Simulation summary

Q: What does r²SCAN with semicore states give for an O atom (bonded to 3 In at 2.08 to 2.12 Å) in a-InGaZnO (In:Ga:Zn = 4:1:1) (defect-free, quenched sample 7) (remark: such values missed their lab check; a learned potential made the glass)?
A: The ¹⁷O NMR quadrupolar coupling parameter C_Q is 5.61 MHz.

Q: What does vdW-DF2 give for SiH(NMe2)3 adsorbed on W(110), with half a layer of O in threefold hollows (2×1) (coverage 0.88 per nm², reacted: split into SiC6H18N3 (on O) and H (on W), 1 Si-H bond opened) (remark: not checked against measurements; other products may be lower)?
A: The reactive adsorption energy relative to the gas-phase molecule (negative = exothermic) is -1.10 eV.

Task: estimate the HSE06 on r²SCAN geometries result for a Ga atom (with a share of the trapped electrons; neighbours O at 1.93, 1.96 and 2.00 Å; nearest metal Ga at 2.62 Å; 1.3 Å from the defect) at an O vacancy (charge 0; the missing O was bonded to 1 In and 2 Ga; nearest metals Ga at 1.3 Å, Ga at 1.4 Å, In at 2.6 Å, Ga at 3.3 Å and In at 3.7 Å) in amorphous ternary oxide containing indium and gallium in a mole ratio of 1 to 5 (remark: such values missed their lab check; a learned potential made the glass).
Answer: ⁷¹Ga quadrupolar coupling constant C_Q -21.7 MHz and EFG asymmetry parameter η 0.44

Q: What does GGA-PBEsol give for the band of the bend of SiH bonded to three Si (6 modes per cell) at the reacting site after the step Si-H* + Hf(OMe)4 → Si-Hf(OMe)3* + MeOH on Si(100)-(2×1), with one H on each dimer atom (1.2 nm² cell) (remark: not checked against measurements; the product may have lower forms; rough, from few k-points)?
A: The in-plane IR intensity per cell (x + y) is 1700 km/mol.

Q: What does vdW-DF2 give for MoO<sub>2</sub>Cl<sub>2</sub> on an initially clean (110) surface of IrO<sub>2</sub> (coverage 0.83 per nm², reacted: split into MoO2Cl (on Ir and O) and Cl (on Ir), 1 Mo-Cl bond opened) (remark: the same calculation in r2SCAN+rVV10 missed its lab check; the thin slab distorts; other products may be lower)?
A: The reactive adsorption energy relative to the gas-phase molecule (negative = exothermic) is -3.00 eV.

Q: What does r2SCAN meta-GGA give for an excess fluorine atom in a-Ti<sub>47</sub>N<sub>33</sub>O<sub>20</sub> (in one cell, at the highest saddle of the easiest endless path, with nearby atoms Ti 2.01, Ti 2.16, O 2.28, Ti 2.42, Ti 2.47 Å away) (remark: a learned potential made the glass)?
A: The Bader charge Q<sub>B</sub> of fluorine is -0.82 e, the approximate partial atomic volume of fluorine is 18.4 Å^3, the ΔM<sub>tot</sub> upon adding one F atom is 0.18 μB and the largest displacement magnitude among host atoms (on N) is 1.40 Å.

Task: estimate the rev-vdW-DF2//r²SCAN+rVV10 result for the reaction H2S(g) → S(surface) + H2(g) on S/Au(100) with 3.0 S atoms nm⁻² adsorbed on the originally clean surface (1.34 nm² cell) (remark: r2SCAN+rVV10 missed its lab check).
Answer: mean energy change of the reaction on going from zero to this coverage -0.61 eV

Task: estimate the HSE06 on r²SCAN geometries result for an O atom (bonded to 1 Ga and 3 Zn; 3.33 Å from the defect) at an O vacancy with one H 4.2 Å away (charge -1; as H on metal; the missing O was bonded to 4 Zn; the metals nearest to the vacant site are Zn at 1.5 Å, Zn at 1.7 Å, In at 2.1 Å, Zn at 2.7 Å and Zn at 3.3 Å) in a-InGaZnO (In:Ga:Zn = 1:1:4) (remark: such values missed their lab check; a learned potential made the glass; it may ionize in a larger cell; metals trap two of the electrons, and in HSE06 such forms are almost never as stable as charge +1).
Answer: ¹⁷O NMR quadrupolar coupling parameter C_Q 2.97 MHz